{"compound": "ScSe₂(001) surface", "space_group": "C2/m, #12", "system": "15.7 Å film", "method": "DFT-HSE06", "theoretical minimum direct band gap [eV]": 1.973}